DFT results

1. Br$_{2}$Ca$_{2}$ClFILi (P2$_{1}$/m): HSE calculated direct gap E$_{g}$^dir 4.44 eV
2. Be13C5N2 (P4/mmm): r2SCANh E$_{form}$ -0.50 eV/atom
3. CSTi$_{2}$ MAX phase: r²SCAN mass density 4.66 g/cm3, formation energy ΔE$_{cp}$ relative to the most competing phases -55 meV atom⁻¹, cohesive energy (E$_{coh}$) 6.41 eV/atom, N(E$_{F}$) 0.24 per eV per atom [experiment: density = 4.62 g/cm³ (211 MAX phase)]
4. Ru$_{4}$Sc$_{2}$SnTe (P4/mmm): r²SCAN bulk modulus B 191 GPa
5. (01$\bar{1}$5)-oriented Hf$_{3}$N$_{2}$ surface (R3m): r²SCAN specific surface energy 1.87 J/m²
6. (201)-oriented Cu$_{2}$MgSc$_{2}$ surface (P4/mbm): r²SCAN specific surface energy 1.31 J/m²
7. AlCd$_{2}$Pt$_{5}$Si$_{7}$ (C2/c): r²SCAN mass density 9.30 g/cm3, formation energy ΔE$_{cp}$ relative to the most competing phases 6 meV atom⁻¹, cohesive energy (E$_{coh}$) 4.99 eV/atom, N(E$_{F}$) 0.27 per eV per atom
8. (111)-oriented Ge$_{3}$NiPr surface (Cmmm), no spin: r²SCAN E$_{vac}$ − E$_{F}$ 3.72 eV
9. Ba$_{2}$CdF$_{2}$Li$_{2}$Te$_{3}$ (Imm2): r²SCAN calculated direct gap E$_{g}$^dir 2.35 eV
10. Li$_{2}$Mn$_{3}$O$_{8}$Zn (P2$_{1}$3): HSE calculated band-gap energy 3.54 eV
11. Au$_{10}$C$_{12}$PSZr$_{24}$ (P2$_{1}$/m), compare: elements: RPBE V$_{RPBE}$ 17.22 A^3/atom, energy of formation E$_{f}$ at the RPBE level -0.735 eV/atom, highest RPBE on-site magnetic moment 0.00 μ_B
12. Ge$_{3}$HgIn$_{3}$O$_{14}$Sb (R$\bar{3}$m): r²SCAN modulus of elasticity in shear 88 GPa, E 232 GPa
13. B$_{16}$Bi$_{7}$Hf$_{12}$K (Pm): r2SCAN+rVV10 elongation of the equilibrium morphology 1.01, equilibrium crystal shape (ECS) flatness 6.71, fractional area of the dominant set of symmetry-equivalent faces on the Wulff polyhedron 78 %, average surface energy of the equilibrium crystal shape 0.58 J/m², 5 nm particle formation energy -0.640 eV/atom, sphericity Ψ of the equilibrium particle shape 0.53
14. GeK$_{2}$MgS$_{4}$ (Fddd): r2SCAN+rVV10 E$_{form}$ -1.23 eV/atom
15. HfOSi (P4/nmm): r²SCAN mass density 8.41 g/cm3, formation energy ΔE$_{cp}$ relative to the most competing phases 258 meV atom⁻¹, cohesive energy (E$_{coh}$) 6.55 eV/atom, N(E$_{F}$) 0.44 per eV per atom
16. AsLa$_{5}$Se$_{4}$ (I4/mmm): r2SCAN+rVV10 elongation of the equilibrium morphology 1, equilibrium crystal shape (ECS) flatness 1.11, fractional area of the dominant set of symmetry-equivalent faces on the Wulff polyhedron 64 %, average surface energy of the equilibrium crystal shape 0.72 J/m², 5 nm particle formation energy -2.016 eV/atom, area fraction of {001} facets in the Wulff shape 36 %
17. ordered Mg$_{0.5}$Zn$_{0.5}$O (R$\bar{3}$m): r²SCAN E$_{form}$ -2.27 eV/atom
18. KMoO2 (R-3m): r2SCAN+U modulus of elasticity in shear 57 GPa, E 146 GPa
19. InTe (C2/m): r2SCAN+rVV10 mass density 5.67 g/cm3, formation energy ΔE$_{cp}$ relative to the most competing phases 6 meV atom⁻¹, cohesive energy (E$_{coh}$) 3.01 eV/atom [experiment: InTe (tetragonal, I4/mcm): density = 6.29 g/cm³]
20. ILu$_{4}$Ni$_{3}$Si$_{3}$ (P$\bar{6}$m2): r²SCAN bulk modulus B 81 GPa
21. C$_{3}$Ta$_{2}$Zr (Immm): r2SCAN+rVV10 (remark: 100% if the elements aren't told apart) fractional area of the dominant set of symmetry-equivalent faces on the Wulff polyhedron 66 %
22. AlPdTe$_{2}$ (P$\bar{3}$m1): r2SCAN+rVV10 E$_{exf}$ per unit area 15.7 meV/Å²
23. Co$_{4}$Mn$_{4}$Rh$_{4}$Sb$_{3}$Sn (P4/mmm): r²SCAN bulk modulus B 179 GPa
24. Al$_{19}$Ir$_{8}$Li$_{9}$ (P$\bar{3}$1m): r²SCAN bulk modulus B 135 GPa